Calculated properties

Formula, Space group, Case, Method, Remark, Bulk modulus [GPa]
Ta3 Te4, P6_3/m, -, PBEsol, -, 72
In3 Mg3 Pd1 Rh2, P-62m, -, PET-OMat-S (machine-learned potential), -, 87
H6 K2 Sn1, P-3m1, -, PET-OMat-S+D3(BJ) (machine-learned potential), -, 20
Cu1 Ni1 Pb2, P-3m1, -, PET-OMat-S (machine-learned potential), -, 75
Al1 As1 Cd1 Se1, R3m, -, PBEsol, -, 61
Ba1 In1 Pt1 Zn1, R3m, -, PBEsol, -, 56
AgPt, P4/nmm, -, r²SCAN, -, 169
Au1 In3 Pd2, P-3m1, -, HSE12s, -, 107
Cl4 Pb1 Sr1, R-3m, 1:1 superlattice, LDA, -, 49
La2 Pt2 Zn1, Immm, -, SevenNet-0 (machine-learned potential), doubtful: it relaxed to a cell whose proportions differ from the given one's by over 8%, 86
Au1 Co2 Hf1, P4/mmm, -, BEEF-vdW, -, 175
AgCuTl2Se4, I-42m, -, PBEsol, -, 53
MgSb2O6, P-31m, -, SevenNet-0 (machine-learned potential), -, 106
Br6 Ga1 Rb1 Zn1, P312, -, vdW-DF3-opt2, -, 19
Ag2 Cu2 La1 Lu1 Zn6, Imm2, -, PET-MAD-S 1.6 (machine-learned potential), -, 88
ZrPd8, I4/mmm, -, EAM (force field), -, 152